Simulation summary

## CaB2C2 (I4/mcm), N_C center
r²SCAN with HSE06 band edges results
(+1/0) thermodynamic transition level above the valence band edge: 0.97 eV
(+1/0) thermodynamic transition level below the conduction band edge: 0.03 eV